Computed values

formula  case  theory  remark  result
CuAu-I ordered InGaAs<sub>2</sub>  sulfur atom occupying an arsenic lattice site paired with an indium vacancy, In and Ga in alternate (001) planes (the real alloy is mostly random), charge -2, Cs symmetry  r2SCAN  -  average distance between the defect S and its 2 neighbouring Ga atoms in a supercell of 64 lattice sites sampled at a single k-point 2.408 Å; net spin magnetic moment 0 μB
MoOCl<sub>3</sub>* dissociation to MoOCl<sub>2</sub>* + Cl* on CH<sub>3</sub>/Mo(110) with 7.1 CH<sub>3</sub> species/nm²  1.12 nm² cell  harmonic transition-state theory on r2SCAN+rVV10//rev-vdW-DF2  the same calculation in rev-vdW-DF2 missed its lab check on clean surfaces' barriers; the layer rearranges into a higher form than its reference, and a lower one may exist; the barrier may be too high, as the path starts above the reactants' lowest state; the saddle has no imaginary mode on a rigid slab; an earlier saddle may be higher; may be too fast, as any rise to the separated fragments isn't counted  log10(k<sub>f</sub>/s⁻¹) at 200 °C 0.3; log10(k<sub>f</sub>/s⁻¹) at 300 °C 2.5; log10(k<sub>f</sub>/s⁻¹) at 400 °C 4.0
Cl-doped amorphous In-Ga-O (one Cl_O, In:Ga = 1:2)  at an O site originally bonded to Ga at 1.83 Å, In at 2.06 Å, In at 2.15 Å  r2SCAN  a learned potential made the glass; not checked against measurements; one site in one model  Fermi level, counted upwards from the conduction band minimum, at which the ion takes two electrons and parts into a neutral O vacancy and a distant ion (charge +1) 0.46 eV
a-GeSe<sub>2</sub>  reaction Ge-Se + HBr → Ge-Br + H-Se of one molecule with one Ge-Se bond, at one 2.39 Å bond picked for a low transition state, with the attacked Ge bonded to 4 Se, and the leaving Se to 2 Ge at an angle of 103° to the bond  r2SCAN on r2SCAN+rVV10 geometries  not checked against measurements; a learned potential made the glass; counted from a lower form of the glass  initial-state energy (molecule next to the bond) referenced to the free gas and the bare glass -0.02 eV